Simulation summary

MgAg2SiSSe3 (Cm), (010) surface, 12.2 Å film
functional: DFT-HSE06
E_vac − E_CBM: 3.94 eV

HfSnGe2O8 (Imm2), (100) surface, 9.8 Å film
functional: DFT-r2SCAN
ionization potential: 7.39 eV

ScSbO4 (I41md), neutral Sb vacancy, 24-atom cell
functional: GW (G0W0@r2SCAN)
computed largest gap near E_F: 1.079 eV
computed E_LUMO − E_HOMO: 0.988 eV

Ni7B3 (P63mc), neutral B-on-Ni antisite (site 2 of 3), 40-atom cell
functional: optPBE-vdW
DOS within ~0.4 eV of E_F: 0.622 states/eV per atom

Mg4 S1 Te3 (Amm2, orthorhombic)
functional: SOGGA
heat of formation: -0.83 eV per atom

Ru3Pt5 (P4/mmm), Ag substituting for Ru (site 2 of 2), 16.7% Ag
functional: DFT-HSE06
DOS within ~0.4 eV of E_F: 0.844 states/eV per atom

Zr4AuIn3 (P4/mmm), Na substituting for Zr (next to 8 In and 4 Zr), 1 in 16
functional: DFT-r2SCAN
lattice parameter a: 3.153 angstrom
lattice constant c: 17.20 angstrom
⟨d_NN⟩ (dopant site, 12-fold coordination): 3.144 angstrom
atomic volume change ΔΩ/Ω_0: 0.269 %

As1 Ba2 Bi1 Cd1 (Cmc21, orthorhombic), (110) slab, film thickness 13.7 Å
functional: DFT-r2SCAN
E_vac − E_CBM: 1.96 eV

Nb1 Pt2 (Immm, orthorhombic), Au_Pt center, 1/18 substitution
functional: DFT-r2SCAN
substitution energy: 0.89 eV

Au1 C2 Si1 V4 (P-6m2, hexagonal)
functional: DFT-PBEsol
DOS within ~0.2 eV of E_F: 0.645 states/eV per atom
Hill shear modulus: 102.4 GPa
modulus of elasticity (Hill average): 265.2 GPa
elastic modulus C11: 345.0 GPa
elastic modulus C12: 138.0 GPa
elastic modulus C13: 156.6 GPa

ScMnPt2 (I4/mmm), (100) surface, 6.1 Å film
functional: DFT-r2SCAN
E_vac − E_F: 4.04 eV

F2 O6 P2 Ti1 (P-3, trigonal), sheet, 1L nanosheet
functional: DFT-r2SCAN
ionization potential: 8.74 eV